Computed values

homogeneous gas reaction in which W(CH3)6 and SiH2Cl2 swap ligands to yield W(CH3)5Cl and SiH2ClCH3 by PW6B95-D3(BJ)//ωB97X-D3(BJ) (remark: not checked against measurements) -> enthalpy of activation at 298 K (singlet pathway, from separated reactants) 119.6 kJ/mol
gas-phase oxygen transfer Rh(acac)(cod) + N2O → RhO(acac)(cod) + N2, acac: acetylacetonate, cod: 1,5-cyclooctadiene by ωB97M-V//ωB97X-D3(BJ) (remark: this method missed its lab check on activation energies; a far lower saddle may exist) -> enthalpy of activation at 298 K (triplet pathway, from separated reactants) 165.3 kJ/mol
gas-phase ligand exchange Rh(hfac)(CO)2 + SiH2Cl2 → RhH(CO)2 + SiHCl2OC(CF3)(CHC(CF3)(O)), hfac: hexafluoroacetylacetonate by PBE0-D3(BJ)//ωB97X-D3(BJ) (remark: not checked against measurements; the saddle lies below the separated products) -> enthalpy of activation at 298 K (singlet pathway, from separated reactants) 77.5 kJ/mol
the gas-phase ligand exchange InHF2 + SiH4 → InH2F + SiH3F by ωB97M-V//ωB97X-D3(BJ) (remark: not checked against measurements) -> enthalpy of activation at 298 K (singlet pathway, from separated reactants) 0.4 kJ/mol
homogeneous gas reaction in which MoBr4 and SiH2I2 swap ligands to yield MoBr3I and SiH2BrI by r2SCAN-D4//ωB97X-D3(BJ) (remark: not checked against measurements) -> enthalpy of activation at 298 K (triplet pathway, from separated reactants) 66.7 kJ/mol
CpNiNO + HI → NiI(NO) + CpH (gas phase) by PBE0-D3(BJ)//ωB97X-D3(BJ) (remark: the same calculation in ωB97M-V missed its lab check on activation energies; spin-contaminated) -> enthalpy of activation at 298 K (singlet pathway, from separated reactants) 58.2 kJ/mol
homogeneous gas-phase protolytic reaction between VCl4 and N2H4 producing V(NH2NH)Cl3 and HCl by ωB97M-V//ωB97X-D3(BJ) (remark: this method missed its lab check on activation energies) -> enthalpy of the doublet transition state relative to the separated reactants at 298 K -23.9 kJ/mol
gas-phase protolysis Ni(CH2CHCH2)Cp + PH3 → Ni(CH2CHCH2)(PH2) + CpH by ωB97M-V//ωB97X-D3(BJ) (remark: this method missed its lab check on activation energies; the saddle lies below the separated products) -> enthalpy of activation at 298 K (singlet pathway, from separated reactants) 102.8 kJ/mol
gas-phase oxidative addition Ir(EtCp)(CO) + SiH2Cl2 → Ir(SiH2Cl)(EtCp)Cl(CO) by r2SCAN-D4//ωB97X-D3(BJ) (remark: the same calculation in ωB97M-V missed its lab check on activation energies; a lower saddle may exist; strong spin-orbit coupling is left out) -> enthalpy of activation at 298 K (triplet pathway, from separated reactants) 0.6 kJ/mol
homogeneous gas-phase protolytic reaction between Nb(CH3)3Cl2 and HI producing Nb(CH3)2Cl2I and CH4 by PBE0-D3(BJ)//ωB97X-D3(BJ) (remark: the same calculation in ωB97M-V missed its lab check on activation energies) -> enthalpy of activation at 298 K (singlet pathway, from separated reactants) 22.2 kJ/mol
homogeneous gas-phase protolytic reaction between SiHCl3 and CH3C(O)OH producing SiCl3OC(CH3)(O) and H2 by CCSD(T)//ωB97X-D3(BJ) (remark: the same calculation in ωB97M-V missed its lab check on activation energies) -> enthalpy of activation at 298 K (singlet pathway, from separated reactants) 87.4 kJ/mol
gas-phase Sb(N(CH3)2)3 + CH3OH → Sb(N(CH3)2)2(CH3O) + HN(CH3)2 by PW6B95-D3(BJ)//ωB97X-D3(BJ) (remark: the same calculation in ωB97M-V missed its lab check on activation energies) -> enthalpy of activation at 298 K (singlet pathway, from separated reactants) 14.2 kJ/mol
gas-phase addition MoO2Cl2 + SiH3N(CH3)2 → MoO(N(CH3)2)(SiH3O)Cl2 by PW6B95-D3(BJ)//ωB97X-D3(BJ) (remark: not checked against measurements) -> enthalpy of activation at 298 K (singlet pathway, from separated reactants) 5.7 kJ/mol
protonolysis reaction ReCl5 + CH3CH(CH3)OH → Re(CH3CH(CH3)O)Cl4 + HCl in the gas phase by PW6B95-D3(BJ)//ωB97X-D3(BJ) (remark: the same calculation in ωB97M-V missed its lab check on activation energies; strong spin-orbit coupling is left out) -> enthalpy of activation at 298 K (triplet pathway, from separated reactants) -3.4 kJ/mol
vapor-phase conversion of SiH3N(CH3)2 and In(CH3)3 into SiH2(CH3)(N(CH3)2) and InH(CH3)2 via exchange of ligands by PW6B95-D3(BJ)//ωB97X-D3(BJ) (remark: not checked against measurements) -> enthalpy of activation at 298 K (singlet pathway, from separated reactants) 77.7 kJ/mol
the gas-phase protolysis Ga(C2H5)2(OH) + H2O → Ga(C2H5)(OH)2 + C2H6 by PBE0-D3(BJ)//ωB97X-D3(BJ) (remark: the same calculation in ωB97M-V missed its lab check on activation energies) -> enthalpy of activation at 298 K (singlet pathway, from separated reactants) 43.3 kJ/mol
homogeneous gas-phase protolytic reaction between SiH3N(CH3)2 and CH3CH(CH3)OH producing SiH3OCH(CH3)2 and HN(CH3)2 by PW6B95-D3(BJ)//ωB97X-D3(BJ) (remark: the same calculation in ωB97M-V missed its lab check on activation energies) -> enthalpy of activation at 298 K (singlet pathway, from separated reactants) 54.8 kJ/mol
homogeneous gas reaction SiF4 + SiCl3 → SiF3 + SiCl3F (abstraction route) by ωB97M-V//ωB97X-D3(BJ) (remark: this method missed its lab check on activation energies) -> enthalpy of the doublet transition state relative to the separated reactants at 298 K 125.7 kJ/mol
the gas-phase reaction Ru(dmpd)2 + Si(OH)(NH2)3 → Ru(OSi(NH2)3)(dmpd) + Hdmpd, second reactant: a molecular model of a silanol on nitride; surface modeled: silicon nitride; Hdmpd: 2,4-dimethyl-1,3-pentadiene, dmpd: 2,4-dimethylpentadienyl by r2SCAN-D4//ωB97X-D3(BJ) (remark: not checked against measurements; the saddle lies below the separated products) -> enthalpy of activation at 298 K (singlet pathway, from separated reactants) 33.9 kJ/mol
homogeneous gas-phase protolytic reaction between Al(C2H5)3 and CH3CH2OH producing Al(CH3CH2O)(C2H5)2 and C2H6 by ωB97M-V//ωB97X-D3(BJ) (remark: this method missed its lab check on activation energies) -> enthalpy of activation at 298 K (singlet pathway, from separated reactants) -27.4 kJ/mol
homogeneous gas reaction in which SiH3N(CH3)2 and SiF4 swap ligands to yield SiH2FN(CH3)2 and SiHF3 by r2SCAN-D4//ωB97X-D3(BJ) (remark: not checked against measurements) -> enthalpy of activation at 298 K (singlet pathway, from separated reactants) 121.4 kJ/mol
gas-phase abstraction Ti(CH3)2Cp2 + NH2 → Ti(CH2)(CH3)Cp2 + NH3 by PBE0-D3(BJ)//ωB97X-D3(BJ) (remark: the same calculation in ωB97M-V missed its lab check on activation energies) -> enthalpy of the doublet transition state relative to the separated reactants at 298 K -0.1 kJ/mol
gas-phase oxidative-addition pathway from IrH(PF3)3 + SiH2Cl2 to IrH(SiH2Cl)Cl(PF3)3 by PBE0-D3(BJ)//ωB97X-D3(BJ) (remark: the same calculation in ωB97M-V missed its lab check on activation energies) -> enthalpy of activation at 298 K (singlet pathway, from separated reactants) 6.4 kJ/mol
the gas-phase protolysis B(CH3)3 + CH3SH → B(CH3)2(SCH3) + CH4 by PW6B95-D3(BJ)//ωB97X-D3(BJ) (remark: the same calculation in ωB97M-V missed its lab check on activation energies) -> enthalpy of activation at 298 K (singlet pathway, from separated reactants) 81.2 kJ/mol